DFT results

Crystal, Space group, Case, Functional, Remark, Hydrostatic strain-induced shift in formation energy at ΔV/V = -1.5% [meV], Hydrostatic strain-induced shift in formation energy at ΔV/V = +1.5% [meV], E_f(ε) − E_f(0) for biaxial strain ε = -2% in the (001) plane [meV], E_f(ε) − E_f(0) for biaxial strain ε = +2% in the (001) plane [meV], ΔEf at -1% strain under uniaxial stress along [100] [meV], ΔEf at +1% strain under uniaxial stress along [100] [meV]
rock-salt TiC, Fm-3m, Pd on Ti's site, GGA-PBEsol, not checked against measurements, 24, -22, 60, -38, 12, -8